Within PET-OMAD-S (machine-learned potential), orthorhombic ZrTiN (Cmmm) (under uniaxial strain of -2% in the [010] direction) is found to have an atomic volume of 13.7 Å3/atom.